- Cu4MoO5 in I-4: r²SCAN heat of formation -1.08 eV atom⁻¹
- Ge in R-3c: r²SCAN heat of formation 0.44 eV atom⁻¹
- SrNiC in C2/m: r²SCAN heat of formation -0.12 eV atom⁻¹
- orthorhombic V4Rh in Cmcm, without spin polarization: r²SCAN heat of formation -0.27 eV atom⁻¹